DFT results

Cl substituting for C next to P substituting for C in 4H-silicon carbide (minimum-energy configuration at every charge state) was studied in DFT-HSE06 (remark: not checked against measurements), where its transition level above the valence band top at a hydrostatic volume change of -1.5% (0/-1) equals 3.071 eV, its transition level above the valence band top at a hydrostatic volume change of +1.5% (0/-1) equals 3.024 eV, its transition level above the valence band top at +2% biaxial strain in the (001) plane (0/-1) equals 2.881 eV, its transition level above the valence band top at -1% strain under uniaxial stress along [100] in the most favourable orientation (0/-1) equals 3.002 eV and its transition level above the valence band top at +1% strain under uniaxial stress along [100] in the most favourable orientation (0/-1) equals 3.004 eV. Cr on C's site in C (Fd-3m) (charge 0, spin 1, about Td symmetry, nucleus: C with 4 C at 1.52 to 1.55 Å, 3.92 Å from the atom with the most spin, mean of 12 alike) was studied in DD-PBE0 on HSE06 geometries, where its isotropic ¹³C hyperfine coupling a equals -0.43 MHz, its axial ¹³C hyperfine coupling b (A∥ = a + 2b) equals 0.25 MHz and its net spin on the atom (in its Voronoi cell) equals -0.001 electrons. Within r2SCAN+rVV10, the ligand transfer O* + SOCl2 → O-SOCl* + Cl*, which hands Cl to a top Ni atom (originally bonded to 5 O) on bare (100) facet of NiO (1.38 nm^2 surface supercell) (remark: not checked against measurements; a higher saddle may lie on the way; the saddle covers only a later part of the step; the saddle covers only part of the step; the saddle may be that of another motion) is found to have a reverse barrier of 0.11 eV. Within r2SCAN+rVV10, P substituting for S in ordered GeSe$_{0.25}$S$_{0.75}$ (P-1, #2) (ordered alloy, Wyckoff position 2i, coordinated by 3 Ge at an average distance of 2.44 Å) is found to have a distance from the P atom to its nearest neighbour, Ge (charge 0) of 2.41 Å, a displacement of the P atom from the lattice site (charge 0) of 0.14 Å, a distance from the P atom to its nearest neighbour, Ge (charge -1) of 2.43 Å and a displacement of the P atom from the lattice site (charge -1) of 0.14 Å. Within RPBE//r2SCAN+rVV10, the removal of one surface atom as LaF3(g) on hexagonal La$_{2}$O$_{3}$(0001) dosed from the pristine state to 5.8 adsorbed HF per nm² (1.20 nm^2 surface supercell) (remark: not checked against measurements; a rebuilt layer, which a real surface needn't reach; an upper bound) is found to have a removal energy (at the easiest site found, with any ligands taken from the surface) of 4.89 eV. a freestanding (101)-oriented HfO$_{2}$ thin film 8 cation layers thick, cut from the ferroelectric orthorhombic Pca2_1 phase (polar direction c, N-for-O substitution on the positive side and F-for-O on the negative side, each at 1 per 36 Å²) was studied in HSE06 on r2SCAN+rVV10 geometries (remark: not checked against measurements; the bare film is only metastable), where its energy change from the bare film (per pair of charges put on the faces, taking up HF and NH3 and giving off H2O, negative if favorable) equals -0.596 eV and its change in ionisation energy from the bare film (from the bulk band edge, mean of both faces) equals 0.46 eV. Within PBEsol ΔSCF on HSE06 geometries, a Si atom (bonded to 4 O at 1.60 to 1.67 Å; 2.3 Å from the defect's centre; 1.7 Å into the amorphous SiO2 from the interface) at interstitial H (charge +1; 1.4 Å into the amorphous SiO2 from the interface) in a stack of o-HfO$_{2}$(100) on a-SiO$_{2}$ (remark: atoms' shifts narrowly missed their lab check; one small model of the interface; the frozen core made Si's shifts 12% too large in test molecules) is found to have a core-level Si 2p binding-energy shift (relative to the same atom without the defect) of 1.20 eV, an initial-state part of the Si 2p shift (relative to the same atom without the defect) of 1.13 eV and a final-state (screening) part of the Si 2p shift (relative to the same atom without the defect) of 0.07 eV. P on Te's site next to a vacancy of Te in ZnTe (F-43m) (charge +1, Cs symmetry, local vibrational mode: the 3rd highest of 4, mainly a stretch of Zn-P) was studied in DFT-r2SCAN, where its harmonic wavenumber equals 317 cm-1 and its harmonic wavenumber (64-site cell, one k-point) equals 317 cm-1. a 5-atom Zn cluster on bare TiN(100) (lowest form found, unreacted with the surface) was studied in DFT-PBEsol (remark: the same calculation in r2SCAN+rVV10 missed its lab check; a larger cell may hold a lower, longer shape), where its binding energy per atom against isolated adatoms (positive if bound) equals 0.54 eV, its energy to detach one atom as an isolated adatom equals 0.62 eV, its energy per atom relative to the bulk metal equals 0.73 eV, its binding energy per atom against free atoms (positive if bound) equals 0.85 eV and its energy to split into adsorbed clusters of 3 and 2 atoms equals 1.27 eV. An O atom (neighbours Ga at 1.87 Å (which has 4 O), In at 2.15 Å (6 O), In at 2.16 Å (4 O); 2.44 Å from the defect) at interstitial H (charge -1; as H on metal; nearest metals Ga at 1.8 Å, In at 1.9 Å, Ga at 2.6 Å, In at 2.8 Å and Zn at 3.5 Å) in amorphous InGaZnO$_{4}$ generated with a cooling rate of 3 K/ps was studied in LAK ΔSCF on r2SCAN geometries (remark: not checked against measurements; a learned potential made the glass; usually not the lowest form at this charge; includes a lasting rearrangement of the glass; without the cell's charged background, about 0.2 eV higher per unit of positive charge), where its core-level O 1s binding-energy shift (relative to its element's mean in the defect-free film) equals -0.62 eV. the transition state in the aqueous cleavage of the Si-Si bond of SiH(SiH3)2-SiH3 (a cluster model of silicon) by HF (6 further explicit waters, etchant at 1 mol/L, direct path with no adduct; at this point: Si-F forms, Si-Si breaks and H transfer) was studied in ωB97M-V/SMD//B3LYP-D4, where its Si-Si Wiberg bond order (bond to the leaving group) equals 0.09, its intrinsic atomic orbital charge on the central Si equals 0.66 e, its intrinsic atomic orbital charge on the leaving Si equals -0.15 e and its Si-F Wiberg bond order (forming bond) equals 0.55. Within LAK on r2SCAN geometries, a Zn atom (neighbours O at 1.92, 2.06 and 2.19 Å; H at 1.65 Å; nearest metal Ga at 2.68 Å; 1.65 Å from the defect) at an O vacancy with one H 2.8 Å away (charge -1; as H on metal; the missing O was bonded to 2 Ga and 1 Zn; the metals nearest to the vacant site are Ga at 1.5 Å, Zn at 1.9 Å, Ga at 2.1 Å, Zn at 3.3 Å and Ga at 3.4 Å) in amorphous Ga-Zn oxide (Ga:Zn = 1:1) (remark: such values missed their lab check; a learned potential made the glass; metals trap two of the electrons) is found to have a quadrupole coupling C_Q of ⁶⁷Zn of 42.0 MHz and a field-gradient asymmetry η of 0.59. Within r2SCAN+rVV10, the reaction Zn(C2H5)2(g) → ZnC2H5* + C2H5* (dissociative adsorption; ZnC2H5 goes to the As atom and C2H5 to the Ga atom) at two bonded surface atoms (bare Ga and bare As) on adsorbate-free GaAs(110) (periodic surface cell, 1.35 nm²) (remark: this method missed its lab check on barriers; no saddle was found; the barrier from the intact adsorbed state is unknown) is found to have an activation barrier (from the start of the path) of 0.00 eV. Within RPBE, Al/Cu(100) (single adatom, 1.5% biaxial tensile strain) (remark: not checked against measurements) is found to have a hopping diffusion barrier in the easiest direction of 0.493 eV and a barrier for exchange with a surface atom of 0.450 eV. an Au adatom on Al(110) was studied in r2SCAN+rVV10, where its distance to the nearest Al atom (at its lowest site) equals 2.52 Å, its height above the clean surface's outermost atom (at its lowest site) equals 0.99 Å, its Bader charge (at its lowest site) equals -2.23 e and its magnitude of its Hirshfeld spin moment (at its lowest site) equals 0.00 μB. Within ωB97X-D3(BJ), gaseous Cu(nacnac)(NCMe)⁻ (doublet, anion of: (acetonitrile)(N,N'-dimethyl-2,4-pentanediiminato)copper) (remark: the ion is at best metastable) is found to have a shortest Cu-N distance (center to ligand) of 2.017 Å, a longest Cu-N distance (center to ligand) of 2.759 Å, a smallest N-Cu-N angle of 95 degrees and a largest N-Cu-N angle of 161 degrees. Within RPBE on r2SCAN geometries, dissolved Be in TaSi2 (P6222) (rich limits set by the pure elements or spontaneous vacancies, ignoring other compounds) (remark: the same calculation in r2SCAN missed its lab check) is found to have an equilibrium activation energy of diffusion by Si vacancies, from its most stable site (Ta-rich) of 2.09 eV and an equilibrium activation energy of diffusion by Si vacancies, from its most stable site (Si-rich) of 2.76 eV. Within HSE06-D3(BJ)//r2SCAN+rVV10, the etch step (*Ge)2(*GeH)Ge(SH) + H2O(g) + H2O(g) → (*Ge)(*GeH)Ge(OH)(SH) + *GeH + H2O(g) (H2O breaking the Ge-Ge back bond, with a second H2O as the proton's relay) on germanium (100)-(2×1) whose dimers each hold one SH and one hydrogen, with all SH on the same side of the row (Ge site with initial Ge–S 2.26 Å and Ge–Ge 2.45/2.46/2.50 Å, 1.28 nm² cell) (remark: not checked against measurements) is found to have a co-adsorption energy of both molecules before reaction (negative if bound) of -0.92 eV, a reaction energy (from the separated reactants to the separated products) of 0.85 eV, a reaction energy (from the separated reactants to the separated products, at the best site found) of 0.67 eV and a reaction energy (from the separated reactants to the adsorbed products, before desorption) of 0.34 eV. Within r2SCAN with a full core hole, an O atom (neighbours Zn at 1.89 Å (which has 4 O), In at 2.03 Å (5 O), In at 2.17 Å (6 O)) in amorphous In-Ga-Zn-O (In:Ga:Zn = 2:2:1) (non-defective cell, melt-quench realization 6, spectrum broadened by 1 eV, photon energies calibrated using the experimental ZnO peak) (remark: such values missed their lab check; a learned potential made the glass) is found to have an onset of the O K-edge absorption (where the cross-section reaches 0.25 Mb) of 531.10 eV, a centroid of the O K-edge absorption (over 528 to 548 eV) of 538.34 eV, a peak energy of the O K-edge absorption (1st of 3 peaks) of 533.2 eV, a peak energy of the O K-edge absorption (2nd of 3 peaks) of 536.5 eV and a peak energy of the O K-edge absorption (3rd of 3 peaks) of 542.7 eV. Within optB88-vdW//rev-vdW-DF2, the reaction Ru(CH$_{3}$CH(CH$_{2}$)CH$_{3}$)Cl$_{3}$* → Ru(CH$_{3}$C(CH$_{2}$)CH$_{3}$)Cl$_{3}$* + H* on Al/Ru-terminated RuAl(110) (remark: the same calculation in rev-vdW-DF2 missed its lab check; close to its periodic image, so may depend on the cell's size) is found to have an activation barrier from the adsorbed reactant of 0.69 eV. Within PBEsol on r2SCAN+rVV10 geometries, a Pca2_1 Hf$_{0.5}$Zr$_{0.5}$O$_{2}$(111) ferroelectric capacitor with Ir(111) electrodes under short-circuit boundary conditions (6 cation planes thick, ordered alloy, fcc Ir strained to fit the film, abrupt single-domain model, polarization counted from cubic fluorite, with 1 O added for each outermost cation at its top interface, polarized toward the top interface) (remark: the same calculation in HSE06 missed its lab check) is found to have an electron barrier (interface that the polarization points away from) of 1.90 eV, an electron barrier (interface that the polarization points toward) of 2.72 eV, a hole barrier (interface that the polarization points away from) of 2.12 eV and a hole barrier (interface that the polarization points toward) of 1.30 eV. C substituting for B next to O substituting for N in c-boron nitride (charge -1, spin 1/2, about Cs symmetry, nucleus: B with 1 O at 1.52 Å, 2 N at 1.57 Å and 1 C at 1.58 Å, 1.58 Å from the atom with the most spin) was studied in DD-PBE0 on HSE06 geometries, where its isotropic ¹¹B hyperfine coupling a equals -13.9 MHz, its axial ¹¹B hyperfine coupling b (A∥ = a + 2b) equals -1.50 MHz, its quadrupole coupling eQVzz/h of ¹¹B equals -1.66 MHz and its net spin on the atom (in its Voronoi cell) equals -0.004 electrons. A Ga atom (neighbours O at 1.82, 1.83, 1.84 and 1.93 Å; nearest metal In at 3.10 Å; 2.08 Å from the defect) at an O vacancy (charge +2; the missing O was bonded to 1 In, 1 Ga and 1 Zn; nearest metals Ga at 2.1 Å, Zn at 2.1 Å, In at 2.2 Å, Ga at 3.1 Å and Ga at 3.3 Å) in amorphous In-Ga-Zn-O (In:Ga:Zn = 3:2:1) was studied in DFT-r2SCAN (remark: such values missed their lab check; a learned potential made the glass), where its quadrupole coupling C_Q of ⁷¹Ga equals 28.6 MHz and its field-gradient asymmetry η equals 0.07. the reaction NiCpN* → Ni(Cp)* + N* on Al-terminated NiAl(100) was studied in optB88-vdW//rev-vdW-DF2 (remark: this method puts whole depositions too far uphill), where its reaction energy (each species adsorbed separately) equals -1.13 eV.